{"compound": "In-Ga-Zn oxide (amorphous, 1:1:2 metal atomic ratio)", "system": "O atom (bonded to 2 In and 2 Zn; 2.69 Å from the defect) at interstitial H (charge +1; as a hydroxyl; nearest metals Ga at 2.4 Å, Zn at 2.5 Å, Zn at 2.6 Å, Zn at 2.8 Å and Ga at 2.9 Å)", "method": "r2SCAN", "remark": "such values missed their lab check; a learned potential made the glass", "¹⁷O QCC (C_Q) [MHz]": -1.88, "quadrupolar asymmetry": 0.70}
{"compound": "Al", "space_group": "Fm-3m, no. 225", "system": "cleavage fracture on a (111) plane decorated with Co_Al substitutional defects, Γ_Co = 3.63 nm⁻² (1 per 4 primitive 2D cells), cell charge q = 0, cleaved between atomic planes spaced by 2.30 Å", "method": "r2SCAN", "remark": "not checked against measurements", "change in rigid work of separation per Co atom relative to the pure crystal [eV]": 0.45, "maximum traction under rigid separation [GPa]": 15.9, "relative change in peak traction with respect to the pure crystal [%]": 16.8}